[GGA-PBEsol] mercury polonide (HgPo) in P3_121, (10-10)-oriented surface, 9.3 Å film: E_surf = 0.43 J m-2
[HSE] RuCo2Ni in R3m, (11-20) surface, 6.3 Å film (remark: doubtful: it includes the strain energy of another functional's geometry): E_surf = 1.99 J m-2
[GGA-PBEsol] Ti5Zn2Al in I4/mmm, (100)-oriented surface, 7.9 Å film: E_surf = 1.94 J m-2
[r²SCAN] Ti2VC2 in C2/m, (001)-oriented surface, 11.0 Å film: E_surf = 2.59 J m-2
[HSE] KCuFCl2 in I4/mcm, (100)-oriented surface, 3.5 Å film (remark: doubtful: it includes the strain energy of another functional's geometry): E_surf = 0.13 J m-2
[GGA-PBEsol] CsPtF6 in R-3m, (11-20)-oriented surface, 12.0 Å film: E_surf = 0.07 J m-2
[r²SCAN] WAl in Fd-3m, (111)-oriented surface, 10.8 Å film: E_surf = 2.28 J m-2
[HSE] BaCaZn in P4/nmm, (110)-oriented surface, 8.1 Å film (remark: doubtful: it includes the strain energy of another functional's geometry): E_surf = 0.42 J m-2
[r²SCAN] Cd3SSeTe in P6_3mc, (10-10)-oriented surface, 11.3 Å film: E_surf = 0.25 J m-2
[r²SCAN] CaLaPd2As2 in P-3m1, (11-20)-oriented surface, 6.4 Å film: E_surf = 1.25 J m-2
[r²SCAN+D3(BJ)] Mg7InSn2 in I4/mmm, (100)-oriented surface, 4.8 Å film: E_surf = 0.77 J m-2
[LDA] SrZn2F6 in C2/m, (010)-oriented surface, 8.0 Å film: E_surf = 0.68 J m-2